Crystal  System  Theory  Remark  Result
Ga_Ti point defect 4.2 Å beneath the Al-terminated (110) surface of γ-TiAl  indices of the four-atom cell  RPBE on rescaled rev-vdW-DF2 geometries  the same calculation in rev-vdW-DF2 missed its lab check on pure metals  ΔE_sub (Ga from GaH3(g) − 3/2 H2(g), Ti to Ti(s)) -1.09 eV
Ru(10-11) with one top-layer Ru atom replaced by O  O relaxes off the site  r2SCAN+rVV10 on rescaled rev-vdW-DF2 geometries  the same calculation in rev-vdW-DF2 missed its lab check on pure metals  substitutional formation energy E_f (μ_O from gaseous H2O minus H2, μ_Ru from bulk solid Ru) 0.50 eV; energy of the impurity at this site relative to the same kind of site 4.4 Å deep (negative means more stable here) -3.37 eV
one Mo atom filling a monovacancy 5.4 Å beneath the Cu(100) surface  -  rev-vdW-DF2  this method missed its lab check on pure metals  E_f(Mo_Cu) with respect to solid Mo and Cu 1.70 eV
substitutional Ti at the Al site 4.2 Å below the Al/Ni-terminated NiAl(110) surface  -  rev-vdW-DF2  this method missed its lab check on pure metals  E_f(Ti_Al) with respect to solid Ti and Al 0.41 eV
one Mo atom replacing one Si atom 1.5 Å under the Si-terminated (011) face of IrSi  axes b < a < c  RPBE on rescaled rev-vdW-DF2 geometries  the same calculation in rev-vdW-DF2 missed its lab check on pure metals; a whole plane shifted sideways, so it may depend on the slab's size  E_f(Mo_Si) with respect to solid Mo and Si 2.03 eV
one F atom filling a single Si vacancy 3.0 Å beneath the Co/Si-terminated (100) facet of CoSi  F relaxes off the site  BEEF-vdW on rescaled rev-vdW-DF2 geometries  the same calculation in rev-vdW-DF2 missed its lab check on pure metals; the clean slab may be magnetic  substitution energy of F for Si (F referenced to gas-phase HF minus ½ H2, Si to solid Si) 4.30 eV
one Pt atom filling a single Si vacancy 3.3 Å beneath the Ni/Si-terminated (010) facet of NiSi  axes b < a < c  BEEF-vdW on rescaled rev-vdW-DF2 geometries  the same calculation in rev-vdW-DF2 missed its lab check on pure metals  E_f(Pt_Si) with respect to solid Pt and Si 0.80 eV; energy of the impurity at this site relative to the same kind of site 5.0 Å deep (negative means more stable here) -0.61 eV
one C atom filling a monovacancy 2.3 Å beneath the Pd(111) surface  C relaxes off the site  rev-vdW-DF2  this method missed its lab check on pure metals  substitutional defect formation energy (μ_C from gaseous CH4 minus 2 H2, μ_Pd from bulk solid Pd) 2.36 eV; energy of the impurity at this site relative to the same kind of site 4.5 Å deep (negative means more stable here) -0.36 eV
CsCl-type RuSi(110) slab with one In-for-Si substitution 2.1 Å below its Ru/Si-terminated surface  -  r2SCAN+rVV10 on rescaled rev-vdW-DF2 geometries  the same calculation in rev-vdW-DF2 missed its lab check on pure metals  ΔE_sub (In from InH3(g) − 3/2 H2(g), Si to Si(s)) 0.28 eV; energy of the impurity at this site relative to the same kind of site 4.2 Å deep (negative means more stable here) 0.17 eV
Sb in place of one Mo atom 3.1 Å below the Si-terminated tetragonal MoSi2(112) surface  -  r2SCAN+rVV10 on rescaled rev-vdW-DF2 geometries  the same calculation in rev-vdW-DF2 missed its lab check on pure metals; metastable, as a structure with a displaced host atom lies lower  ΔE_sub (Sb from SbH3(g) − 3/2 H2(g), Mo to Mo(s)) 3.76 eV; energy of the impurity at this site relative to the same kind of site 5.0 Å deep (negative means more stable here) -1.06 eV
one Cl atom filling a single Sc vacancy 4.9 Å beneath the Al/Sc-terminated (111) facet of Al3Sc  Cl relaxes off the site  r2SCAN+rVV10 on rescaled rev-vdW-DF2 geometries  the same calculation in rev-vdW-DF2 missed its lab check on pure metals  substitution energy of Cl for Sc (Cl referenced to gas-phase HCl minus ½ H2, Sc to solid Sc) 4.66 eV
Al in place of one Ti atom 4.2 Å below the Si-terminated C49-TiSi2(021) surface  axes a < c < b  r2SCAN+rVV10 on rescaled rev-vdW-DF2 geometries  the same calculation in rev-vdW-DF2 missed its lab check on pure metals; the real surface would probably be partly covered by its own adatoms  E_f(Al_Ti) with respect to solid Al and Ti 3.70 eV